Compound  Space group  System  Functional  Remark  Result
CsAgPtF6  P312  -  r²SCAN+D3(BJ)-ATM  -  mean clamped-ion dielectric constant 2.272; static refractive index n(0) averaged over directions 1.507; signed birefringence (nε − nω) -0.102
Rb2K2BeAsP  R3m  -  PBEsol  -  conduction-band effective mass 0.27 m_0
ZrAg2MgSe4  I-42m, no. 121  -  PBEsol  -  C33 57.00 GPa; C44 8.57 GPa; Voigt-Reuss-Hill Poisson ratio ν_VRH 0.431; vL (polycrystal) 3.533 km s⁻¹; transverse elastic wave velocity in the polycrystal 1.232 km s⁻¹; θD from the mean sound velocity 139.7 K
BiMgAg  C2/m, no. 12  -  PET-OMat-S (machine-learned potential)  -  mean atomic volume 25.1 Å3/atom
In7P6Sb  R3m, no. 160  -  r²SCAN  -  unit-cell parameter a 4.238 Å; c-axis lattice parameter 72.92 Å; ρ_calc 4.881 g cm⁻³; mean distance to the closest neighbouring atom 2.573 Å; minimum first-shell distance around P 2.541 Å; distance from P to its farthest first-shell neighbor 2.581 Å
LaLi2NaP2  P-3m1, no. 164  -  PET-OMat-S (machine-learned potential)  -  C44 44.85 GPa; Voigt-Reuss-Hill Poisson ratio ν_VRH 0.175; vL (polycrystal) 5.520 km s⁻¹; transverse elastic wave velocity in the polycrystal 3.464 km s⁻¹; θD from the mean sound velocity 423.9 K
IrRu  R-3m  -  HSE06  -  density of states within about 0.2 eV of the Fermi energy 0.721 states/eV per atom; mean Fermi velocity ⟨vF⟩ 8.399 10⁵ m/s
Zn3PdRh2  P4/mmm, no. 123  +0.5% (100) biaxial strain  vdW-DF2  -  calculated band gap 0.00 eV
Sr2Ca2Ru4SiGe3  I4mm  +2.4% biaxial strain in the (001) plane, other dimensions held  HSE06  -  density of states within about 0.4 eV of the Fermi energy 0.251 states/eV per atom; elastic strain energy 17.36 meV per atom; average in-plane stress (σxx + σyy)/2 (tensile > 0) 5.023 GPa
HfTi2ZrN4  P3m1  on the lattice of HfTi2MoN4  r²SCAN  -  mean distance to the closest neighbouring atom 2.154 Å; average Zr-site bond length (6 nearest neighbors) 2.231 Å
MoWGe4  Cmmm  -  PET-MAD-S 1.6 (machine-learned potential)  without LO-TO splitting  highest phonon wavenumber at q = 0 (without LO–TO splitting) 255 cm-1
ordered InSn0.5Ge0.5S2  P2/m, no. 10  -  MACE-MPA-0 (machine-learned potential)  -  Hill shear modulus 19.97 GPa; Young's modulus (Voigt–Reuss–Hill average) 53.58 GPa; Voigt-Reuss-Hill Poisson ratio ν_VRH 0.342; vL (polycrystal) 4.088 km s⁻¹; transverse elastic wave velocity in the polycrystal 2.006 km s⁻¹; θD from the mean sound velocity 235.9 K
Bi2Ba2O5  Ima2, no. 46  in the Ba2In2O5 lattice  PBEsol+D3(BJ)  -  density of states within about 0.4 eV of the Fermi energy 0.146 states/eV per atom
Mg5Sr  P6/mmm, no. 191  -  mBEEF  -  formation energy per atom 0.02 eV per atom
CuPtLa2P2  P-6m2, no. 187  -  r²SCAN  -  mean atomic volume 20.9 Å3/atom
Mg2GeSe4  Fd-3m, no. 227  at a pressure of 1.5 GPa  PET-OMAD-S (machine-learned potential)  -  softest optical mode frequency at q = 0 (negative if unstable) 49.94 cm-1